We ran hybrid DFT (HSE06) on ZnKRbS [F-43m] and found that its ΔEf is -0.5 eV/atom. We ran DFT (PBEsol) on ZnHg2Pb2Te5 [I-4m2] and found that its ΔEf is -0.1 eV/atom.